zirconium nitride (#225), stretched equally in all directions within (111), thickness unconstrained; r²SCAN; M_biaxial (small-strain limit) 462 GPa